Computed values

bare monoclinic HfO2(001), F atom (bonded to 2 Hf of the surface; one of 2 alike) of reacted XeF2 (split into Xe (on Hf) and 2 × F (on Hf)), coverage 0.95 per nm²
functional: PBEsol ΔSCF on r2SCAN+rVV10 geometries
remark: its lab check passed, but had no case like this; the surface is metastable, as it has a lower form; other products may be lower
BE(F 1s) relative to E_vac of the surface prior to adsorption (single-line experimental calibration): 690.34 eV

amorphous In-Ga-Zn oxide (In:Ga:Zn = 1:4:1), Zn atom (bonded to 5 O; 3.22 Å from the defect) at interstitial H (charge -1; as H on metal; nearest metals Ga at 1.5 Å, Ga at 2.6 Å, Ga at 2.6 Å, In at 2.9 Å and Zn at 3.2 Å)
functional: LAK on r2SCAN geometries
remark: such values missed their lab check; a learned potential made the glass; usually not the lowest form at this charge; includes a lasting rearrangement of the glass
⁶⁷Zn quadrupole coupling C_Q (eQV_zz/h): 23.9 MHz

amorphous Ga-Zn-O with Ga:Zn = 2:1, Ga atom (neighbours O at 1.88, 1.90, 1.97 and 2.01 Å; H at 1.65 Å; nearest metal Ga at 2.94 Å; 1.65 Å from the defect) at an O vacancy holding one H (charge +1; as H on metal; the missing O was bonded to 2 Ga and 1 Zn; nearest metals Zn at 1.7 Å, Ga at 1.8 Å, Ga at 3.1 Å, Ga at 3.3 Å and Ga at 3.3 Å)
functional: HSE06 on r2SCAN geometries
remark: such values missed their lab check; a learned potential made the glass
⁷¹Ga NMR quadrupolar coupling parameter C_Q: -10.7 MHz
quadrupolar asymmetry parameter η_Q: 0.60

aqueous species WCl2(OH)4²⁻, S = 1 state in an octahedral environment
functional: ωB97M-V/SMD//B3LYP-D4 with 12 explicit outer waters
net IAO charge on the outer-sphere waters: -0.55 e

H-terminated Ge(110) except at the reaction site, reaction I* + H* → HI(g) (recombinative desorption) at two bonded surface atoms (Ge-I and Ge-H), slab model with a 1.36 nm² lateral cell
functional: r2SCAN+rVV10
remark: not checked against measurements
net reaction energy to the desorbed, separated products: 2.40 eV
E_rxn, adsorbed final state, no desorption: 2.00 eV
energy needed to release the adsorbed product into the gas phase: 0.40 eV

Ni3Sn4 (space group C2/m), Ni3Sn4 prototype, axes b < c < a, β = 105°, pulled along [001] with the remaining stresses relaxed to zero
functional: r2SCAN
transverse strain ε_⊥ orthogonal to [010] and the load under an applied tensile strain of 1%: -0.3 %
transverse strain ε_⊥ orthogonal to [010] and the load under an applied tensile strain of 2.5%: -0.6 %
transverse strain ε_⊥ orthogonal to [010] and the load under an applied tensile strain of 5%: -1.1 %
transverse strain ε_⊥ orthogonal to [010] and the load under an applied tensile strain of 7.5%: -1.5 %
transverse strain ε_⊥ orthogonal to [010] and the load under an applied tensile strain of 8.8%: -1.6 %
transverse strain ε_⊥ orthogonal to [010] and the load under an applied tensile strain of 10%: -1.8 %

amorphous In-Ga-Zn oxide (In:Ga:Zn = 4:1:1), O atom (bonded to 2 In and 1 Ga; 3.49 Å from the defect) at an O vacancy (charge 0; the missing O was bonded to 3 In; nearest metals In at 1.5 Å, In at 2.3 Å, In at 2.8 Å, In at 3.8 Å and In at 3.9 Å)
functional: r2SCAN
remark: such values missed their lab check; a learned potential made the glass; includes a lasting rearrangement of the glass
oxygen-17 quadrupolar coupling C_Q: 3.98 MHz
quadrupolar asymmetry parameter η_Q: 0.62

beta-Ga2O3 (space group C2/m), beryllium–magnesium defect pair (BeGa–MgGa), energetically preferred configuration in each charge state
functional: DD-r2SCAN
remark: the pair may not be bound; not checked against measurements
E(-/2-) - E_VBM: 2.41 eV
∂(ε(-1/-2) − E_VBM)/∂P: -2 meV/GPa
d[E_C − ε(-1/-2)]/dP: 47 meV/GPa

AlN(10-10), with one OH on each top Al and one H on each top N, band of the bend of OH bonded to Al (mixed with the Al-O stretch of OH bonded to Al; one mode per cell) at the reacting site after the step O-H* + SiMe3(NMe2) → O-SiMe3* + HNMe2, 0.9 nm² cell
functional: r2SCAN+rVV10
remark: the product may have lower forms
band position (harmonic approximation): 726 cm-1

clean rutile TiO2(110), ordered monolayer of the phosphonic acid C11H23O3P (R-PO(OH)2 → RPO3H* + H*, R = undec-10-enyl, H* on a surface anion)
functional: r2SCAN+rVV10 on rev-vdW-DF2 geometries
remark: not checked against measurements; sensitive to the slab's thickness; a small difference, which magnifies errors; at one density or more, protons moved, so the layer isn't quite the equation's product
reaction energy ΔE_r per molecule inserted into the monolayer (from 2.61 to 3.49 molecules/nm², negative if downhill): -2.6 eV

(101) surface of α-cristobalite SiO2 with 4.9 Q³ silanols per nm², reaction O-H* + Pd(acac)2 → O-Pd(acac)* + Hacac (first ligand exchange), simulation box cross-sectional area: 1.63 nm2
functional: HSE06-D3(BJ)//r2SCAN+rVV10
remark: r2SCAN+rVV10 missed its lab check on barriers; the path ends above the lowest product, and the step's own rise may be far lower
overall barrier for reaction and desorption, taken as the largest uphill energy difference from any earlier to any later state: 2.59 eV

Si-doped GaAlAs2 (P-4m2, 6.25% of Al sites substituted, 6.8×10²⁰ cm⁻³), non-SOC calculation, ordered alloy host at its undoped r2SCAN lattice constants, periodic neutral impurity array
functional: TASK on r2SCAN geometries
remark: the same calculation in HSE06 missed its lab check
calculated electron-induced band gap change in the pristine host (jellium model, equal carrier density): -0.017 eV

Br-covered InP(110) at a coverage of 10.9 Br atoms/nm², starting from the clean surface, reaction HBr(g) → Br(surface) + 1/2 H2(g), periodic surface cell, 1.47 nm² in area
functional: rev-vdW-DF2//r2SCAN+rVV10
remark: r2SCAN+rVV10 missed its lab check on metals; a rebuilt layer, which a real surface needn't reach
average ΔE of reaction over the coverage range from zero to the present coverage: -0.86 eV

one Sc atom on free-standing monolayer 1H-MoSe2 with O in place of one Se of the upper face, where it lands from below
functional: r2SCAN+rVV10
Q_B(Sc): 1.40 e
local magnetic moment on the Sc atom from Hirshfeld partitioning: 0.83 Bohr magnetons
N↑ − N↓: 3 Bohr magnetons
shortest scandium–selenium distance: 2.48 Å
shortest scandium–molybdenum distance: 3.04 Å

amorphous Ga-Zn-O with Ga:Zn = 5:1, Ga atom (bonded to 4 O at 1.84 to 1.88 Å) (the lower in coupling of 2 such), no defects, quench #3
functional: LAK on r2SCAN geometries
remark: such values missed their lab check; a learned potential made the glass
⁷¹Ga NMR quadrupolar coupling parameter C_Q: -8.3 MHz

metathesis reaction NbH2F3 + AlH3 → NbH3F2 + AlH2F in the gas phase
functional: ωB97M-V//ωB97X-D3(BJ)
remark: not checked against measurements; the saddle lies below the separated products
enthalpic barrier at 298 K from infinitely separated reactants along the singlet reaction path: -99.6 kJ/mol

CO2 adsorbed on Ru/Si-terminated CsCl-type RuSi(110) precovered with 12.3 O per nm², 0.97 nm² cell
functional: rev-vdW-DF2
remark: the surface itself rearranges; the layer has a lower arrangement that the search missed; the search may have missed a lower arrangement of the layer; may include a further rebuilding of the surface
Bader charge on the adsorbate (net): -0.01 e
change in work function due to adsorption: -0.02 eV
highest-frequency harmonic mode of the adsorbate: 2338 cm-1

gas-phase dissociation Ni(MeCp)(OH) → Ni(MeCp) + OH
functional: CCSD(T)//ωB97X-D3(BJ)
remark: not checked against measurements
D_0: 4.17 eV

reaction Al(EtCp)Cl2* → Al(EtCp)Cl* + Cl* on Al-terminated Ni2Al3(10-11)
functional: harmonic transition-state theory on rev-vdW-DF2
remark: this method missed its lab check on barriers
log10 k_fwd (s⁻¹) at 200 °C: 9.7
log10 k_fwd (s⁻¹) at 300 °C: 10.0
log10 k_fwd (s⁻¹) at 400 °C: 10.3
common logarithm of the rate constant of the back reaction in s⁻¹ per site, at 300 °C and unit coverages: 9.4
log10 of the probability of reaction per surface impingement from the gas at 300 °C: 0.0

HfZrO4 (space group Pc), yttrium substituting for hafnium (YHf), polar orthorhombic phase, Hf and Zr in alternate (001) planes, charge +1, spin 1, about C1 symmetry, nucleus: O with 2 Hf at 2.06 to 2.12 Å and 1 Zr at 2.19 Å, 2.72 Å from the atom with the most spin
functional: r2SCAN on HSE06 geometries
remark: a lower, rearranged state exists; the defect's images may have set the spin's place; in a test radical the isotropic part was over 25% off the all-electron value
isotropic ¹⁷O HFCC: -4.23 MHz
anisotropic part b of the ¹⁷O hyperfine interaction (A∥ = a_iso + 2b): -4.52 MHz

HfSiO4 (space group I41/amd), Al on Si's site next to interstitial H, charge -1, spin 1/2, about C1 symmetry
functional: HSE06
remark: this charge is never the stable one
spin population summed over all Al atoms: 0.00 electrons
spin population summed over all H atoms: 0.60 electrons
spin population summed over all Hf atoms: 0.01 electrons
spin population summed over all O atoms: 0.38 electrons
spin population summed over all Si atoms: 0.00 electrons

a free-standing (-111) film of 6 cation layers cut from monoclinic (P21/c) Hf0.5Zr0.5O2, Hf and Zr in alternate planes, bare, doped with 1 Ba for Hf and 1 O vacancy per 44 Å² cell, dopants in the second cation layer
functional: r2SCAN on r2SCAN+rVV10 geometries
remark: not checked against measurements
Ba incorporation energy per Ba (rock-salt BaO in, monoclinic HfO2 out): 1.706 eV per Ba
change in vacuum-level offset upon doping (face nearer the dopants minus far face): -0.61 eV

GaSb (space group F-43m), Cu substituting for Ga at the Sb core of a 90° Shockley partial, Burgers vector 1/6⟨112⟩, line along ⟨110⟩, glide plane (111), core structure: glide set, with the double-period reconstruction, one defect per 17.3 Å of line
functional: r2SCAN
remark: not checked against measurements
bulk defect level (0/-1) above E_v: 0.05 eV
bulk defect level (-1/-2) above E_v: 0.14 eV

substitutional defect Ru_Te in an unsupported 2H-MoTe2 sheet one monolayer thick
functional: r2SCAN+rVV10
remark: a lower bound, as the guest's own compounds aren't counted; not checked against measurements
uncharged-defect formation energy (Mo-rich, μ_Ru from bulk hcp Ru): 3.35 eV
uncharged-defect formation energy (Te-rich, μ_Ru from bulk hcp Ru): 3.69 eV

the reaction Ni(Me-amd)* + H* → Ni* + HMe-amd* on Al-terminated NiAl(100), HMe-amd: N,N'-dimethylacetamidine, Me-amd: N,N'-dimethylacetamidinate
functional: rev-vdW-DF2
remark: this method puts whole depositions too far uphill
ΔE_r (each adsorbed species calculated separately): 0.07 eV

unsupported (001) nanosheet comprising 6 cationic layers of m-Hf0.5Zr0.5O2 (P21/c), Hf/Zr alternating planes, 2×1 cell, bare surfaces, 2 Sc_Hf and 1 V_O per 53 Å² cell, dopants in the central layers
functional: r2SCAN+rVV10
remark: not checked against measurements
mean Δ bond vector, doped vs undoped, cation layer 1 from the face with the higher undoped vacuum level: 0.25 Å
mean Δ bond vector, doped vs undoped, cation layer 2 from the face with the higher undoped vacuum level: 0.31 Å
mean Δ bond vector, doped vs undoped, cation layer 3 from the face with the higher undoped vacuum level: 0.40 Å
mean Δ bond vector, doped vs undoped, cation layer 4 from the face with the higher undoped vacuum level: 0.23 Å
mean Δ bond vector, doped vs undoped, cation layer 5 from the face with the higher undoped vacuum level: 0.07 Å
mean Δ bond vector, doped vs undoped, cation layer 6 from the face with the higher undoped vacuum level: 0.03 Å

CoH(PF3)4(ads) → Co(PF3)4(ads) + H(ads) on Si-terminated CoSi2(111), N(CH3)2-precovered at 2.7 nm⁻², slab area 1.49 × 10⁻¹⁴ cm² per cell
functional: harmonic transition-state theory on RPBE//rev-vdW-DF2
remark: may be too fast, as any rise to the separated fragments isn't counted; the reactant is unbound in this method, so this means little
log10 k_fwd (s⁻¹) at 200 °C: 9.2
log10 k_fwd (s⁻¹) at 300 °C: 9.9
log10 k_fwd (s⁻¹) at 400 °C: 10.4

reaction MoH2Cp2(g) + 4 SiCl4(g) + 4 H2(g) → MoSi2(s) + 2 cyclo[CH(SiCl3)CHCHCHCH](g) + 10 HCl(g)
functional: CCSD(T) with measured sublimation enthalpies and rev-vdW-DF2's formation energy of the solid
enthalpy change of the reaction at 298 K: 5.28 eV

cation-codoped polar orthorhombic HfO2 containing Mg (3.12% of cation sites) and Ta (6.25% of cation sites), fully relaxed, single Hf29Ta2MgO64 SQS
functional: HSE06
remark: not checked against measurements
Hill average of the bulk modulus, K_H: 211 GPa
shear modulus (Voigt–Reuss–Hill average): 115 GPa

amorphous Ga-Zn oxide (Ga:Zn = 1:2), Zn atom (bonded to 4 O at 1.92 to 2.10 Å) (the higher in coupling of 2 such), defect-free, quenched sample 6
functional: r2SCAN with semicore states
remark: such values missed their lab check; a learned potential made the glass
⁶⁷Zn quadrupole coupling C_Q (eQV_zz/h): 19.5 MHz

hydroxylated SrO-terminated (001) surface of tetragonal SrTiO3 with 3.3 Sr–Sr bridging OH/nm² and 3.3 lattice OH/nm², etch step *Ti + *OH + HF(g) + NH3(g) → *Ti-F + H2O(g) + NH3(g) (HF turning OH into H2O, with NH3 as the proton's relay, with its F going to Ti), periodic surface cell, 1.21 nm² in area
functional: RPBE//r2SCAN+rVV10
remark: not checked against measurements; a better way to the gas may need less; a higher saddle may lie on the way; the saddle covers only a later part of the step; the surface is metastable, as it has a lower form
effective barrier including desorption, defined as the largest rise from any state to a later state: 1.38 eV

2×1-reconstructed (100) face of silicon with one hydrogen atom chemisorbed on every dimer atom, band of the C-C stretch of CH3 bonded to C (the lower in wavenumber of 2 such; 2 modes per cell) at the reacting site after the step Si-H* + Ir(acac)3 → Si-Ir(acac)2* + Hacac, computational cell 1.2 nm² in area
functional: rev-vdW-DF2
remark: the product may have lower forms
bond length averaged over the stretching bonds: 1.505 Å